DFT results

r²SCAN run on InAl3Sb2As2 (space group P3m1) finished: volume = 27.4 Å³/atom
AM05 run on Sc2NiBi (space group Amm2) finished: volume = 20.5 Å³/atom